Computed values

m-hafnium(IV) oxide, tin substituting for hafnium next to lutetium substituting for hafnium (Sn_Hf–Lu_Hf), ground-state structure at each charge state q by DFT-r2SCAN (remark: the supercell may bias an open shell's anisotropy; not checked against measurements) => lowest principal elastic dipole moment at charge 0 (positive sign: defect expands the lattice) 3.9 eV, second-largest principal component of the elastic dipole tensor for charge state 0 (positive if the defect expands the lattice) 9.2 eV, maximum eigenvalue of the elastic dipole tensor Pij for q = 0 (positive = expansive) 12.2 eV